We ran PBEsol ΔSCF on r2SCAN+rVV10 geometries on a surface Al atom (bonded to 4 O, and to O of the adsorbate; 1.7 Å below the adsorbate-free surface's top heavy atom) beside reacted HCOOH (split into CHO2 (on Al) and H (on O)) on a-Al₂O₃ functionalized with OH at 7.2 groups/nm² (adsorption density 0.90 nm⁻²) (remark: one small patch, and a learned potential made the glass; the surface is metastable, as it has a lower form; its calibration, in a metal, may not carry over; other products may be lower) and found that its core-level Al 2p3/2 binding energy (from the vacuum level of the adsorbate-free surface, calibrated to one measured line) is 79.50 eV.

When a surface Al atom (bonded to 6 Ru and 3 Al, and to Ti of the adsorbate; level with the adsorbate-free surface's top heavy atom) beside intact adsorbed Ti(NMe2)4 on bare RuAl(110) (coverage 1.00 per nm²) is calculated with RPBE ΔSCF on r2SCAN+rVV10 geometries (remark: its lab check passed, but had no case like this; its calibration, in a metal, may not carry over), the core-level Al 2p3/2 binding energy (from the Fermi level, calibrated to one measured line) is 72.03 eV.

We ran PBEsol ΔSCF on r2SCAN+rVV10 geometries on a surface Al atom (bonded to 6 Ni and 2 Al, and to F of the adsorbate; 0.1 Å above the adsorbate-free surface's top heavy atom) beside reacted CF2 (split into CF (on Al and Ni) and F (on Al)) on clean NiAl(110) surface (adsorption density 1.08 nm⁻²) (remark: its lab check passed, but had no case like this; its calibration, in a metal, may not carry over; other products may be lower) and found that its core-level Al 2p3/2 binding energy (from the Fermi level, calibrated to one measured line) is 72.93 eV.

We ran r2SCAN ΔSCF on r2SCAN+rVV10 geometries on a surface Al atom (bonded to 3 N, and to Cl of the adsorbate; level with the adsorbate-free surface's top heavy atom; Al-N 1.84 to 1.92 Å, Al-adsorbate Cl 2.28 Å; one of 2 alike) beside intact adsorbed ZrCl4 on clean AlN(101̄0) surface (adsorption density 1.08 nm⁻²) (remark: its lab check passed, but had no case like this; its calibration, in a metal, may not carry over) and found that its core-level Al 2p3/2 binding energy (from the vacuum level of the adsorbate-free surface, calibrated to one measured line) is 78.78 eV.